Computed values

compound & space group & system & functional & result \\
\hline
BaTl2Se2O8 & R-3m & - & SevenNet-0 (machine-learned potential) & average volume per atom 18.5 Å³/atom \\
CaSbO3 & C2/m & - & MACE-MPA-0 (machine-learned potential) & bulk modulus B 122 GPa \\
Pt$_{2}$Ni$_{3}$ & I4/mmm & using the Pt$_{2}$Ag$_{3}$ cell parameters & PBEsol & near-Fermi-level density of states (DOS, window half-width ≈ 0.2 eV) 1.787 states/eV per atom; spin polarization around the Fermi energy -72.15 %; elastic stiffness c11 -74.29 GPa; elastic stiffness c12 -176.6 GPa; elastic stiffness c13 -318.1 GPa; elastic stiffness c33 -523.4 GPa \\
Pb$_{3}$HgTe$_{4}$ & R$\bar{3}$m & - & GW (G0W0 from r2SCAN) & computed band gap 0.45 eV \\